Computed values

PBEsol gives ordered Cd$_{0.5}$Hg$_{0.5}$Se (space group R3m, no. 160) ((0001) in-plane biaxial strain of -2%) a volume per atom of 27.9 Å³ per atom.